Computed values

crystal & space group & system & functional & remark & calculated band gap [eV] & measured \\
\hline
Mn (manganese) & R-3m, rhombohedral & under 15 GPa & r2SCAN-L & - & 0.0 & Mn (phase not stated) at ambient pressure: band gap = 0 eV (a metal, no gap) \\
ordered MoGe0.5Si1.5 & Amm2, orthorhombic & - & HISS & - & 0.0 & - \\
CdHfNAs & R-3m, rhombohedral & - & HSE06 hybrid DFT & - & 0.0 & - \\
tantalum niobium tungsten carbide TaNbW2C3 & R3m, rhombohedral & - & r2SCAN meta-GGA & - & 0.0 & - \\
Al4P2AsSb & Amm2 & - & DFT (PBEsol) & - & 0.4 & - \\
silver copper indium telluride AgCuIn2Te4 & I-42m, tetragonal & - & B3LYP & - & 0.9 & - \\
Sn2Zn2Se3Te & Cm, monoclinic & - & HSE06 hybrid DFT & doubtful: it relaxed to a cell whose proportions differ from the given one's by over 8% & 1.4 & - \\
vanadium tantalum germanide VTaGe4 & P-1, triclinic & - & optB88-vdW & - & 0.0 & - \\
lithium magnesium chloride Li2MgCl4 & Cmmm, orthorhombic & - & DFT (PBEsol) & - & 5.8 & - \\
gold silicide Au5Si & P-62m, hexagonal & - & r2SCAN+D3(BJ) & - & 0.0 & - \\
NbTiSiGe & Pmm2, orthorhombic & - & HSE03 & doubtful & 0.0 & - \\
Sc-Ti-Zn-Al compound ScTiZn4Al2 & P4/mmm, tetragonal & - & HSE06 hybrid DFT & - & 0.0 & - \\
Zr4Si3GeTe2Se2 & Fmm2, orthorhombic & - & HSE06 hybrid DFT & - & 0.0 & - \\
AgPO3 (silver metaphosphate) & C2/m, monoclinic & fixed AgAsO3 cell & GW (G0W0 from HSE06) & - & 2.8 & - \\
CsTaF6 & Fm-3m & - & r2SCAN meta-GGA & - & 7.3 & - \\
radium palladium oxide Ra2PdO3 & Immm, orthorhombic & - & HSE06 hybrid DFT & - & 1.5 & - \\
CdHgS2 & I-42d & +1.5% biaxial strain in the (100) plane & RS-DDH & - & 1.1 & - \\
Al2Ag2S3O & Pc, monoclinic & - & DD-RSH-CAM & - & 3.4 & - \\
thallium gallium fluoride TlGaF6 & R-3, rhombohedral & - & DD-RSH-CAM & - & 8.4 & - \\
Au2RbPTe4 & I222, orthorhombic & - & HISS+SOC & - & 1.4 & - \\
Sn2Zn2As3Sb & C2, monoclinic & - & HISS & - & 0.9 & - \\
MoMgSrBaO6 & F-43m, cubic & under 5 GPa & DD-r2SCANH & - & 4.2 & - \\
magnesium cadmium zinc oxide Mg2CdZnO4 & Cm, monoclinic & +0.5% biaxial strain parallel to (001) & HSE06 hybrid DFT & - & 3.0 & - \\
La3H3I2ClBr3 & Cm & - & HISS+SOC & - & 4.8 & - \\